Computed values

1. Y2SSe2 (#187), (0001)-plane biaxial strain: +2%: SCAN E(ε) − E(0) 11.97 meV/atom, average in-plane stress (tensile positive) 3.104 GPa
2. PbBr2, freestanding sheet, +2.4% in-plane biaxial strain: MS2 computed VBM–CBM gap 2.9 eV
3. GeSi3O8 (Cmmm), +3% biaxial strain in the (001) plane, other dimensions held: DFT (PBEsol) (remark: doubtful) E(ε) − E(0) 22.02 meV/atom
4. TaNbCN (#123): r2SCAN meta-GGA atomic volume 11 A^3/atom
5. β-cristobalite SiO2 (I-42d), +0.5% biaxial strain in the (001) plane: HSE06@PBE computed VBM–CBM gap 7.5 eV; vs measured: unstrained SiO2 (amorphous, fused silica): band gap 9.0 eV (298 K)
6. Pd2Ag3 (P4/mmm): DFT-LDA computed VBM–CBM gap 0.0 eV
7. HgCdSeTe (R3m), on the lattice of HgZnSeTe: DFT (PBE) frequency of the lowest Γ-point optical mode (negative values denote imaginary frequencies) 11.21 cm^-1
8. GeBi2Te4, freestanding sheet, -0.8% in-plane biaxial strain: DFT (PBEsol) E(ε) − E(0) 0.977 meV/atom, avg. in-plane σ_2D (tension > 0) -0.882 N/m
9. ordered MoS0.5Se1.5, freestanding sheet, +0.75% in-plane biaxial strain: DFT (PBEsol) (remark: doubtful) ionization energy 5.4 eV
10. In5AlSbPAs4 (#6): PET-OMat-S (machine-learned potential) (remark: without LO-TO splitting) ω_max(Γ) 333 cm^-1
11. ordered Ta1.6Nb0.4B (#12): DFT (PBE) (remark: doubtful: it includes the strain energy of another functional's geometry) enthalpy of formation -0.4 eV/atom
12. ordered Sn0.25Ge0.75Te0.25Se0.75 (#6): rVV10 CBM effective mass 0.38 m0